Calculated properties

We ran DFT-PBEsol on tetragonal GaNi2Pd (#123) and found that its magnetic moment is 0.18 μB/atom. When cubic AgCo4Nb (#216) is calculated with DFT-HSE06 (remark: doubtful), the magnetic moment is 1.00 μB/atom. When Co4AlIn2Ge (Pmmm) (+4.5% biaxial strain in the (001) plane) is calculated with optB88-vdW, the magnetic moment is 0.25 μB/atom. When Ti2AgAl3 (R-3m) is calculated with DFT-HSE06, the magnetic moment is 0.34 μB/atom. We ran DFT-HSE06 on orthorhombic Al2Co6InZr3 (#71) and found that its magnetic moment is 0.75 μB/atom. When rhombohedral O6PbRuSc2 (#146) (+2% biaxial strain in the (0001) plane) is calculated with DFT (LDA), the magnetic moment is 0.20 μB/atom. We ran PBEsol+U on trigonal F6GaInMn (#149) (-1.5% biaxial strain in the (0001) plane) and found that its magnetic moment is 0.56 μB/atom. We ran r2SCAN+rVV10 on cubic FeOSc3 (#221) and found that its magnetic moment is 0.23 μB/atom. When Ni2PdIn (P4/mmm) (on the lattice of Ni2AuIn) is calculated with DFT-PBEsol, the magnetic moment is 0.10 μB/atom. When monoclinic Ag2CuGd3O6 (#12) is calculated with DFT-PBEsol, the magnetic moment is 1.75 μB/atom. We ran DFT-HSE06 on monoclinic MoS4Te (#10) (+2% biaxial strain in the (100) plane) and found that its magnetic moment is 0.33 μB/atom. When hexagonal MoSe4V (#187) is calculated with DFT-PBEsol, the magnetic moment is 0.15 μB/atom. When tetragonal Fe2MnNi3 (#123) is calculated with LDA (VWN), the magnetic moment is 1.79 μB/atom. We ran WC on Co3Ge (I4/mmm) and found that its magnetic moment is 0.74 μB/atom. We ran DFT (LDA) on triclinic Br5CaClMn (#1) and found that its magnetic moment is 0.38 μB/atom. We ran r2SCAN+rVV10 on Fe2Co3Ni (P4mm) and found that its magnetic moment is 1.93 μB/atom. When orthorhombic Br4O4Sc3V (#42) is calculated with vdW-DF, the magnetic moment is 0.17 μB/atom. When cubic F6In2MgMn (#225) is calculated with OFR2, the magnetic moment is 0.50 μB/atom. We ran AM05 on Nb2Rh2BiSb (P-4m2) and found that its magnetic moment is 0.00 μB/atom. We ran DFT-PBEsol on Mg2Ti3Ag (P4/mmm) (remark: doubtful: it relaxed to a cell whose proportions differ from the given one's by over 8%) and found that its magnetic moment is 0.18 μB/atom. When La2InFeO6 (R-3) is calculated with DFT-PBEsol (remark: not the ground state), the magnetic moment is 0.50 μB/atom. We ran DFT-HSE06 on orthorhombic CrIn2O8Sb (#65) and found that its magnetic moment is 0.08 μB/atom. We ran PBEsol+SOC on rhombohedral MoF3 (molybdenum trifluoride) (#167) (remark: not the ground state) and found that its magnetic moment is 0.75 μB/atom. We ran rVV10 on trigonal S4Se4TaV3 (#156) and found that its magnetic moment is 0.24 μB/atom.